AlNi₂Ca₂ [C2/c] was studied in r²SCAN, where its L* equals 82, its CIELAB a* equals -1, its CIE b* equals 6 and its CIELAB chroma C* equals 6.